Simulation summary

[RPBE//rev-vdW-DF2] reaction Si2Cl6* → SiCl2SiCl3* + Cl* on Si-terminated C54-TiSi2(111) precovered with 3.3 (Cp) per nm², A = 1.82 nm² (remark: the barrier may be too high, as the path starts above the reactants' lowest state; the barrier may be too low, as DFT didn't follow the whole path): transition-state level on the energy profile, with the gas-phase reactant as zero = 2.58 eV